Calculated properties

formula; symmetry; functional; shear modulus G [GPa]; Young modulus [GPa]
AgAlGe2Se4; P2_1/c, No. 14; r2SCAN+rVV10; 16; 42
K5LiIn2NHS5; P-1; r2SCAN+rVV10; 10; 26
intermetallic YPdGa; Pnma, No. 62; DFT-r2SCAN; 27; 74
intermetallic PtInSn; F-43m, No. 216; DFT-r2SCAN; 32; 86
CaYSc2Si2S2; Pmmn, No. 59; DFT-r2SCAN; 62; 151
intermetallic ErNi6Pt24Pb; P4/mmm, No. 123; DFT-r2SCAN; 65; 177
lutetium rhodium sulfide (Lu3RhS6); Fdd2, No. 43; r2SCAN+rVV10; 34; 86
intermetallic Mn5RhIr4Pd; P4/mmm, No. 123; DFT-r2SCAN; 126; 315
beryllium thorium nitride (BeThN2); P2_1/c, No. 14; DFT-r2SCAN; 62; 161
intermetallic Hf12Re3Os6Ag5; Cmmm, No. 65; DFT-r2SCAN; 90; 234
ThPo2; Pnma, No. 62; DFT-r2SCAN; 18; 46
lanthanum nickel hydride (LaNi2H6); P6/mmm, No. 191; DFT-r2SCAN; 60; 150
Cd2SF2; P42/nmc; r2SCAN+rVV10; 16; 46
intermetallic Mn2Au3; P4_132, No. 213; DFT-r2SCAN; 39; 104
ordered Ge0.875Si0.125; R3m, No. 160; DFT-r2SCAN; 57; 137
cobalt vanadium nitride (Co3VN4); P-43m, No. 215; DFT-r2SCAN; 57; 154